First-principles data

## wurtzite AlN doped with 4.17% B on the cation sites, (0001) film, -3% epitaxial strain, one Al46B2N48 SQS supercell
r²SCAN+rVV10 results
remark: not checked against measurements
ε⊥^S (static, E ⊥ c): 7.50
clamped static relative permittivity along the c axis: 8.89

## gas-phase reaction Te(NHMe)2 → Te(NHMe) + NHMe
PBE0-D3(BJ) results
Te-N internuclear distance to the outgoing ligand in the undissociated reactant: 2.001 angstrom
total Wiberg-Mayer bond index to the leaving ligand: 0.90
inverse compliance constant of the breaking bond: 254 N/m
total Bader charge of the departing ligand in the reactant complex: -0.46 e
bond snapping energy (electronic, unrelaxed fragments): 218 kJ/mol

## gaseous bis(cyclopentadienyl)dimethylzirconium (ZrCp2Me2), Zr atom (bonded to 12 C), isolated-molecule calculation
RPBE ΔSCF on r²SCAN+rVV10 geometries results
remark: its lab check passed, but lacked some of these elements; its calibration, in a metal, may not carry over; less sure for a transition metal in a compound
Zr 3d5/2 binding energy (referenced to the vacuum level, calibrated to one measured line): 185.64 eV

## bare molybdenum(110), bis(ethylbenzene)molybdenum adsorbed, 1.12 nm² of surface per supercell
optB88-vdW//r²SCAN+rVV10 results
remark: not checked against measurements; a structure isn't fully relaxed; crowded by its periodic images; the adsorbed molecule has a nearly broken bond
molecular adsorption energy, E(surface + molecule) − E(surface) − E(molecule): -3.22 eV